Calculated properties

PBE0-D3(BJ) predicts that the gas-phase reaction Zn(NH2)(NMe2) → Zn(NMe2) + NH2 has a Zn-N bond length to the leaving ligand in the reactant of 1.797 Å, a sum of Wiberg-Mayer bond orders to the leaving ligand of 0.58, a relaxed force constant of the dissociating bond of 308 N/m, a net Bader charge on the leaving group in the reactant of -0.53 e and a D$_e$ to unrelaxed fragments of 363 kJ mol⁻¹. PBE0-D3(BJ) gives the gas-phase reaction ZnMe(NC4H8) → ZnMe + NC4H8 (NC4H8: pyrrolidino) a Zn-N bond length to the leaving ligand in the reactant of 1.803 Å, a sum of Wiberg-Mayer bond orders to the leaving ligand of 0.47, a relaxed force constant of the dissociating bond of 334 N/m, a net Bader charge on the leaving group in the reactant of -0.56 e and a D$_e$ to unrelaxed fragments of 299 kJ mol⁻¹. PBE0-D3(BJ) gives the gas-phase reaction ZnMe(NCO) → ZnMe + NCO a Zn-N bond length to the leaving ligand in the reactant of 1.793 Å, a sum of Wiberg-Mayer bond orders to the leaving ligand of 0.34, a relaxed force constant of the dissociating bond of 294 N/m, a net Bader charge on the leaving group in the reactant of -0.68 e and a D$_e$ to unrelaxed fragments of 457 kJ mol⁻¹.